Calculated properties

PET-OMat-S+D3(BJ) (machine-learned potential) gives WGaScO6 [P-31c] (remark: without LO-TO splitting) a top optical phonon of 788 cm⁻¹.
optPBE-vdW gives SnHgCu2S2Se2 [P1] (remark: doubtful: it includes the strain energy of another functional's geometry) an energy of formation of -0.3 eV per atom.